First-principles data

When K2InGaSn4 (P212121) is calculated with r²SCAN+rVV10, the modulus of elasticity in shear is 29 GPa and the Young's modulus E is 69 GPa.

When LiTi4O5 (I4/m) is calculated with DFT (r2SCAN), the modulus of elasticity in shear is 96 GPa and the Young's modulus E is 248 GPa.

When NaNiAl4As2 (R-3m) is calculated with DFT (r2SCAN), the modulus of elasticity in shear is 41 GPa and the Young's modulus E is 100 GPa.

When ZrMoGe4 (P4/mmm) is calculated with DFT-PBEsol, the modulus of elasticity in shear is 102 GPa and the Young's modulus E is 249 GPa.

When Nb3TeIBr3Cl3 (P-3m1) is calculated with r²SCAN+rVV10, the modulus of elasticity in shear is 15 GPa and the Young's modulus E is 37 GPa.

When Ca2Ti2SnO8 (C2/m) is calculated with r²SCAN+rVV10, the modulus of elasticity in shear is 46 GPa and the Young's modulus E is 125 GPa.

We ran r²SCAN+rVV10 on praseodymium stannate pyrochlore and found that its modulus of elasticity in shear is 93 GPa and its Young's modulus E is 239 GPa.

When Cu5Zn3Al3 (P3m1) is calculated with DFT (r2SCAN), the modulus of elasticity in shear is 55 GPa and the Young's modulus E is 145 GPa.

When Re7Ir (Pmma) is calculated with DFT (r2SCAN), the modulus of elasticity in shear is 196 GPa and the Young's modulus E is 504 GPa.

We ran DFT (r2SCAN) on Mg2MoO4 (Fd-3m) and found that its modulus of elasticity in shear is 54 GPa and its Young's modulus E is 147 GPa.

When Cu3In3Se2S4 (P-4m2) is calculated with DFT (r2SCAN), the modulus of elasticity in shear is 26 GPa and the Young's modulus E is 69 GPa.

We ran DFT (r2SCAN) on TiMo2Si6 (Fmmm) and found that its modulus of elasticity in shear is 159 GPa and its Young's modulus E is 373 GPa.

We ran DFT (r2SCAN) on NbVZn4Ga2 (P4/mmm) and found that its modulus of elasticity in shear is 86 GPa and its Young's modulus E is 214 GPa.

When Li4Ti4Ni5Ge5 (I-4) is calculated with DFT (r2SCAN), the modulus of elasticity in shear is 82 GPa and the Young's modulus E is 204 GPa.

We ran DFT (r2SCAN) on Zn3GaAl4 (R-3m) and found that its modulus of elasticity in shear is 26 GPa and its Young's modulus E is 72 GPa.

When Zr6TiN6H2 (R3m) is calculated with DFT (r2SCAN), the modulus of elasticity in shear is 138 GPa and the Young's modulus E is 345 GPa.

When AgCu3O2 (Cmce) is calculated with r²SCAN+U, the modulus of elasticity in shear is 4 GPa and the Young's modulus E is 13 GPa.

We ran DFT (r2SCAN) on BeGeN2 (I-42d) and found that its modulus of elasticity in shear is 155 GPa and its Young's modulus E is 373 GPa.

We ran r²SCAN+rVV10 on CdZnInOF5 (P21/c) and found that its modulus of elasticity in shear is 25 GPa and its Young's modulus E is 66 GPa.

We ran DFT (r2SCAN) on TiSnO4 (Pbca) and found that its modulus of elasticity in shear is 90 GPa and its Young's modulus E is 235 GPa.

When CuZnTiO4 (Imma) is calculated with r²SCAN+U, the modulus of elasticity in shear is 63 GPa and the Young's modulus E is 169 GPa.

We ran DFT (r2SCAN) on Hf3CoRh2Bi3 (Imm2) and found that its modulus of elasticity in shear is 61 GPa and its Young's modulus E is 159 GPa.

When ThZr2GeO8 (C2) is calculated with DFT (r2SCAN), the modulus of elasticity in shear is 47 GPa and the Young's modulus E is 129 GPa.

We ran DFT (r2SCAN) on Mg2Al2O5 (P-3m1) and found that its modulus of elasticity in shear is 71 GPa and its Young's modulus E is 171 GPa.